Calculated properties

Formula  Space group  Functional  Heat of formation [eV/atom]
CoPt₂  I4₁/amd, No. 141  r2SCAN meta-GGA  -0.13
ordered InSe₀.₇₅S₀.₂₅  R3m, No. 160  r2SCAN+rVV10  -0.66
Zr₂GeAs₃  P-4m2, No. 115  vdW-DF-cx  -0.88
Sc₆CN₂  C2/m, No. 12  r2SCAN meta-GGA  -1.15
TmVO4  I41/amd  r2SCAN meta-GGA  -3.33
ordered Mg₀.₂₅Zn₀.₇₅Se  I-42m, No. 121  r2SCAN+rVV10  -0.97
Fe₅Al₄Si  P4/mmm, No. 123  r2SCAN meta-GGA  -0.23
CsPrP4O12  P21/c  r2SCAN0  -2.73